low-density a-InGaZnO4 (ρ = 4.75 g/cm³), In atom (neighbours O at 2.10, 2.12, 2.15, 2.16, 2.23 and 2.56 Å; nearest metal Ga at 3.09 Å; 2.56 Å from the defect) at interstitial H (charge +1; as a hydroxyl; nearest metals Zn at 2.5 Å, In at 2.6 Å, Zn at 2.6 Å, In at 2.8 Å and In at 3.0 Å)
functional: r2SCAN ΔSCF
remark: not checked against measurements; a learned potential made the glass; without the cell's charged background, about 0.2 eV higher per unit of positive charge
In 3d chemical shift in binding energy, referenced to the average of all In sites in the defect-free film: 0.26 eV

amorphous InGaZnO_x (In/Ga/Zn molar ratio 5/1/3), In atom (with a share of the trapped electrons; neighbours O at 2.11, 2.14, 2.16 and 2.16 Å; nearest metal In at 2.80 Å; 5.32 Å from the defect) at interstitial H (charge -1; as a hydroxyl; nearest metals Ga at 2.4 Å, Ga at 2.6 Å, Zn at 2.6 Å, In at 2.7 Å and In at 2.8 Å)
functional: LAK ΔSCF on r2SCAN geometries
remark: not checked against measurements; a learned potential made the glass; it may ionize in a larger cell; metals trap two of the electrons, and in HSE06 such forms are almost never as stable as charge +1; includes a lasting rearrangement of the glass; without the cell's charged background, about 0.2 eV higher per unit of positive charge
In 3d chemical shift in binding energy, referenced to the average of all In sites in the defect-free film: -0.66 eV